Calculated properties

Q: What does r2SCAN give for CaP₂N₄ (Cc, #9) (remark: signs depend on the cell's orientation)?
A: The lattice-mediated part of the Pockels coefficient r51 is 0.55 pm/V, the lattice-mediated part of the Pockels coefficient r13 is 0.43 pm/V, the lattice-mediated part of the Pockels coefficient r33 is -0.81 pm/V, the lattice-mediated part of the Pockels coefficient r21 is 0.52 pm/V, the lattice-mediated part of the Pockels coefficient r62 is 0.33 pm/V and the lattice-mediated part of the Pockels coefficient r23 is -0.31 pm/V.

Q: What does r2SCAN give for MgHgS2 (R3m) (remark: signs depend on the cell's orientation)?
A: The lattice-mediated part of the Pockels coefficient r22 is -4.95 pm/V, the lattice-mediated part of the Pockels coefficient r51 is -3.14 pm/V, the lattice-mediated part of the Pockels coefficient r33 is 0.33 pm/V and the lattice-mediated part of the Pockels coefficient r13 is -2.69 pm/V.

Task: estimate the r2SCAN and r2SCAN+rVV10 result for YInS₂ (R3m, #160) (remark: signs depend on the cell's orientation).
Answer: lattice-mediated part of the Pockels coefficient r33 13.3 pm/V, lattice-mediated part of the Pockels coefficient r22 -7.86 pm/V, lattice-mediated part of the Pockels coefficient r13 4.17 pm/V and lattice-mediated part of the Pockels coefficient r51 -1.27 pm/V

Task: estimate the r2SCAN and r2SCAN+rVV10 result for Mg₂HgSe₃ (Cc, #9) (remark: signs depend on the cell's orientation).
Answer: lattice-mediated part of the Pockels coefficient r33 4.52 pm/V, lattice-mediated part of the Pockels coefficient r21 2.32 pm/V, lattice-mediated part of the Pockels coefficient r62 1.53 pm/V, lattice-mediated part of the Pockels coefficient r23 -1.92 pm/V, lattice-mediated part of the Pockels coefficient r11 -1.08 pm/V and lattice-mediated part of the Pockels coefficient r51 -1.51 pm/V